Calculated properties

HSE12 gives BiTe (P6_3/mmc) (remark: doubtful: it includes the strain energy of another functional's geometry) an energy relative to the rocksalt structure of 210.2 meV/atom.
LDA predicts that NbC (F-43m) (remark: doubtful: it includes the strain energy of another functional's geometry) has an energy relative to the rocksalt structure of 687.7 meV/atom.
PBEsol predicts that NpP (P6_3/mmc) has an energy relative to the rocksalt structure of 175.2 meV/atom, a Poisson's ratio (Hill average) of 0.296, a longitudinal speed of sound in a polycrystal of 3.684 km/s, a transverse speed of sound in a polycrystal of 1.982 km/s and an elastic Debye temperature of 237.8 K.
HSE06 predicts that wurtzite ZnSe (remark: doubtful: it includes the strain energy of another functional's geometry) has an energy relative to the rocksalt structure of -326.1 meV/atom.
LDA gives GeS (F-43m) an energy relative to the rocksalt structure of 399.1 meV/atom.
WC gives TaC (P63/mmc) (started as wurtzite) (remark: doubtful: it includes the strain energy of another functional's geometry) an energy relative to the rocksalt structure of 207.7 meV/atom.
MACE-MPA-0 (machine-learned potential) predicts that HgO (P6_3mc) (remark: doubtful: it relaxed to a cell whose proportions differ from the given one's by over 8%) has an energy relative to the rocksalt structure of -49.17 meV/atom.